Calculated properties

[RPBE on rescaled rev-vdW-DF2 geometries] Sc_Ta in ε-TaN(10-11) (N termination, site depth 3.3 Å) (remark: the same calculation in rev-vdW-DF2 missed its lab check on pure metals): Sc_Ta defect formation energy with chemical potentials from solid Sc and solid Ta = -0.37 eV
[rev-vdW-DF2] S_Co in CoAl(110) (Al/Co-terminated, site depth 2.1 Å), off-site relaxation of S (remark: this method missed its lab check on pure metals; metastable, as a structure with a displaced host atom lies lower): substitution energy E_sub with μ_S = E(H2S) − E(H2) in the gas phase and μ_Co from FM bulk Co = 1.31 eV, E_segr from a like site at 4.1 Å depth to this site (negative if exothermic) = -1.31 eV
[BEEF-vdW on rescaled rev-vdW-DF2 geometries] Hf in place of one Al atom in the top plane of the Al-terminated NiAl(100) surface (remark: the same calculation in rev-vdW-DF2 missed its lab check on pure metals; the clean slab may be magnetic): Hf_Al defect formation energy with chemical potentials from solid Hf and solid Al = 0.21 eV
[r2SCAN] amorphous Ir45Ta55 with one Ta atom replaced by Y, sample mean, one value per site (remark: not checked against measurements; a learned potential made the glass; only 2 sites gave a value): substitutional formation energy referenced to bulk Y and bulk Ta = 1.89 eV
[RPBE on r2SCAN geometries] amorphous W4N with one W atom replaced by Zn, sample mean, one value per site (remark: not checked against measurements; a learned potential made the glass): substitutional formation energy referenced to bulk Zn and bulk W = 0.55 eV
[r2SCAN+rVV10 on rescaled rev-vdW-DF2 geometries] Si-terminated hexagonal MoSi2(10-11) with one Mo atom 2.4 Å below the surface replaced by Sn (remark: the same calculation in rev-vdW-DF2 missed its lab check on pure metals; metastable, as a structure with a displaced host atom lies over 1 eV lower): substitution energy referenced to solid α-Sn and solid Mo = 4.87 eV, E_segr from a like site at 4.6 Å depth to this site (negative if exothermic) = -0.74 eV
[r2SCAN+rVV10 on rescaled rev-vdW-DF2 geometries] Mo_Ti in TiSi(210) (Si/Ti-terminated, site depth 5.1 Å), unit-cell axes b < c < a (remark: the same calculation in rev-vdW-DF2 missed its lab check on pure metals): Mo_Ti defect formation energy with chemical potentials from solid Mo and solid Ti = 0.97 eV
[BEEF-vdW on rescaled rev-vdW-DF2 geometries] F substituted for a single top-layer atom at the (100) face of ferromagnetic Ni, off-site relaxation of F (remark: the same calculation in rev-vdW-DF2 missed its lab check on pure metals): substitutional defect formation energy E_f (F source: gaseous HF − ½ H2, Ni sink: ferromagnetic solid Ni) = -0.12 eV, E_segr from a like site at 5.2 Å depth to this site (negative if exothermic) = -2.99 eV